formula, space group, case, functional, remark, result, experimental value
Sr7GeN6, "Pbcn, #60", Ge_i defect, r2SCAN with HSE06 band edges, -, (4+/2+) transition level above the valence band 0.49 eV; (4+/2+) transition level below the conduction band 1.66 eV; (2+/+) double donor level above the valence band 1.32 eV; (2+/+) double donor level below the conduction band 0.84 eV; (-/2-) double acceptor level above the valence band 2.08 eV; (-/2-) double acceptor level below the conduction band 0.08 eV, -
GaN, P63mc, "Sb migration by the interstitial mechanism, wurtzite, charge -1", hybrid DFT (HSE06), "In r2SCAN a form with the displaced host atom further from the guest, or the host further rearranged, lies up to 0.3 eV below the lowest compact form", Em in the (0 0 1) plane 2.31 eV, -
La2PdPt, "Amm2, #38", "(0 1 1) face, top layer Pt, then La", DFT (r2SCAN), -, work function Φ 3.58 eV, -
wurtzite GaAs, "P63mc, #186", "neutral v_As defect, As-rich", DFT (r2SCAN), -, formation enthalpy 3.69 eV, -
CsSbPo2, "P21/c, #14", v_Cs defect, r2SCAN+rVV10 with HSE06 band edges, -, (+/-) transition level above the valence band 0.37 eV; (+/-) transition level below the conduction band 0.38 eV, -
MgNb2S4, "Pnnm, #58", "(1 0 0) face, top layer a half-occupied layer of MgNb2, then 2 S, 2 S, MgNb2 and 2 S, from the bulk band edges", hybrid DFT (HSE06), -, IP 4.08 eV, -
Ba2SiSe4, "P21/m, #11", Si_i defect, hybrid DFT (HSE06), -, (-/2-) double acceptor level above the valence band 2.62 eV; (-/2-) double acceptor level below the conduction band 0.63 eV, -
Mg2HgCdS4, I-42m, N on S's site, hybrid DFT (HSE06), further charges may be stable, (3+/+) transition level above the valence band 0.52 eV; (3+/+) transition level below the conduction band 2.06 eV; (+/-) transition level above the valence band 0.90 eV; (+/-) transition level below the conduction band 1.68 eV, -
BaZnPF, "P4/nmm, #129", "C_P defect, in the growth that favours it most", r2SCAN with HSE06 band edges, further charges may be stable, defect formation energy with EF halfway between the VBM and CBM 2.89 eV, -
B2 RhAl, Pm-3m, "(111) surface, ending in half a plane of Rh over Al", DFT (r2SCAN), -, work function Φ 4.70 eV, -
clathrate-I Si, -, "(1 0 0) face, top layer a half-occupied layer of Si, then 2 Si", DFT (r2SCAN), -, surface energy γ 1.29 J/m², "Si (diamond, Fd-3m): surface energy = 1.36 J/m² (single crystal, (100) face)"
Sn(S0.872O0.128)2, "P-3m1, #164", random-alloy phase, r2SCAN+rVV10, -, ⟨dNN(Sn–S)⟩ 2.56 Å; ⟨dNN(Sn–O)⟩ 2.15 Å, -
monoclinic InTaO4, -, Ta_In defect, r2SCAN with HSE06 band edges, -, (2+/+) double donor level above the valence band 4.41 eV; (2+/+) double donor level below the conduction band 0.89 eV; (+/0) donor level above the valence band 4.81 eV; (+/0) donor level below the conduction band 0.49 eV, -
tetragonal rutile SnO2, -, N_O defect, hybrid DFT (HSE06), N_O(+4) may not be converged; the host may rearrange around N_O(+4), (4+/0) transition level above the valence band 0.78 eV; (4+/0) transition level below the conduction band 2.07 eV, -
SrSeO3, "P21/m, #11", "N_O defect, site 2e at 0.83 0.25 0.89", r2SCAN with HSE06 band edges, -, (+/0) donor level above the valence band 1.48 eV; (+/0) donor level below the conduction band 3.67 eV; (0/-) acceptor level above the valence band 2.04 eV; (0/-) acceptor level below the conduction band 3.10 eV, -
wurtzite AlN, P63mc, "Si on Al's site, in the growth that favours it most", r2SCAN with HSE06 band edges, further charges may be stable, defect formation energy with EF halfway between the VBM and CBM -0.29 eV, -